Simulation summary

## Ba3ZnNb2O9 [P-3m1], hydrogen interstitial, optimal growth conditions for forming the defect
r2SCAN with HSE06 band edges results
formation energy E_f of the defect with charge +1 for a Fermi level at the top of the valence band: -1.75 eV
formation energy E_f of the defect with charge 0 for a Fermi level at the top of the valence band: 2.13 eV
formation energy E_f of the defect with charge -1 for a Fermi level at the top of the valence band: 6.44 eV

## La2Ag2O2TeSe [P4mm], praseodymium incorporated on the lanthanum sublattice, 1b site (0.5, 0.5, 0.6), under growth conditions most favorable to the defect
r2SCAN with HSE06 band edges results
formation energy E_f of the defect with charge 0 for a Fermi level at the top of the valence band: 0.06 eV

## BaCaMgAsP [Cmc2_1], missing phosphorus atom, optimal growth conditions for forming the defect
r2SCAN+rVV10 with HSE06 band edges results
remark: further charges may be stable
formation energy E_f of the defect with charge +3 for a Fermi level at the top of the valence band: 0.63 eV
formation energy E_f of the defect with charge +2 for a Fermi level at the top of the valence band: -0.19 eV
formation energy E_f of the defect with charge +1 for a Fermi level at the top of the valence band: 0.03 eV
formation energy E_f of the defect with charge 0 for a Fermi level at the top of the valence band: 1.32 eV

## BaCu2O2 [I4_1/amd], hydrogen interstitial, optimal growth conditions for forming the defect
r2SCAN with HSE06 band edges results
formation energy E_f of the defect with charge +1 for a Fermi level at the top of the valence band: 0.47 eV
formation energy E_f of the defect with charge 0 for a Fermi level at the top of the valence band: 2.20 eV
formation energy E_f of the defect with charge -1 for a Fermi level at the top of the valence band: 4.13 eV